DFT-LDA predicts that Co<sub>2</sub>HfSi<sub>2</sub> (space group I4/mmm) has a N(E) within ~0.2 eV of E<sub>F</sub> of 0.526 states/eV per atom.
DFT-LDA predicts that GeBi<sub>2</sub>S<sub>4</sub> (space group I-4m2) has a volume per atom of 23.3 A^3/atom.